First-principles data

Crystal & Symmetry & Method & Result \\
\hline
Y6BiSb2As3 & C2/m & r2SCAN+rVV10 & λ$_{dip}$ (reflectance) 500 nm; reflectance R(λ$_{dip}$) 34 % \\
Sr$_{3}$In$_{2}$Ge$_{4}$ & C2/m & r2SCAN & ρ × λ (worst axis) 354 ×10⁻¹⁶ Ω m² \\
WCrNiIr & Pmmm & r2SCAN & real part of the dielectric function at 633 nm 4.9; ε″(633 nm) 43 \\
RhPaTe$_{2}$ & P2$_{1}$/m & r2SCAN+rVV10 & average net Bader charge per Rh atom -0.72 e; average net Bader charge per Pa atom 1.76 e; average net Bader charge per Te atom -0.52 e \\